Simulation summary

AgZn (space group Pm-3m), on the lattice of MnZn
functional: PET-OMat-S (machine-learned potential)
remark: without LO-TO splitting
highest-frequency Γ mode without LO–TO splitting: 217 cm-1

Al1 As3 Ga2 (space group No. 186)
functional: DFT (PBE)
harmonic average of the effective mass of holes over crystal directions: 0.107 m0

Au1 Cu1 In2 Sn6 (space group No. 5)
functional: PBE+rVV10L
calculated Eg: 0.00 eV

Ca1 O6 Sc2 Ti1 (space group No. 44)
functional: DFT (PBEsol)
remark: without LO-TO splitting
highest-frequency Γ mode without LO–TO splitting: 700 cm-1

C2 Ge1 Si1 (space group No. 160), (11-20) plane strained biaxially by -0.5%
functional: DFT (PBEsol)
ΔE vs. the undeformed cell: 0.924 meV/atom
average in-plane stress (σxx + σyy)/2 (tensile > 0): -2.581 GPa

B2 MnAu, (111) plane strained biaxially by -1.5%
functional: SevenNet-l3i5 (machine-learned potential)
volume: 16.6 Å³ per atom

LaPd2As2 (space group I4/mmm), -2% biaxial strain in the (001) plane
functional: DFT (PBE)
lowest zone-centre optic mode frequency (negative when imaginary): 60.97 cm-1

Pt1 S6 Ti1 Zr1, free-standing 2D crystal
functional: DFT (PBE)
VBM depth below vacuum: 6.15 eV